{"formula": "bixbyite Y2O3", "case": "(N_O + v_O) complex", "xc": "DFT-HSE06", "remark": "N_O–v_O(+5) may not be converged; another spin is within 0.1 eV", "magnetic moment (q = +5) [μB]": 2}